Calculated properties

Crystal & Functional & Remark & Standard deviation over sites of the Fermi level, counted upwards from the conduction band minimum, at which the ion takes two electrons and parts into a neutral O vacancy and a distant ion (charge +1) [eV] \\
\hline
F occupying the oxygen site in amorphous 10:1:1 In-Ga-Zn oxide & HSE06 & a learned potential made the glass; not checked against measurements; the sites that gave a value needn't be typical; some of the neutral vacancies are shallow in r2SCAN, and may ionise in a larger cell & 0.29 \\
Cl occupying the oxygen site in amorphous 3:1:1 In-Ga-Zn oxide & DD-PBE0 & a learned potential made the glass; not checked against measurements; some of the neutral vacancies are shallow in r2SCAN, and may ionise in a larger cell & 0.37 \\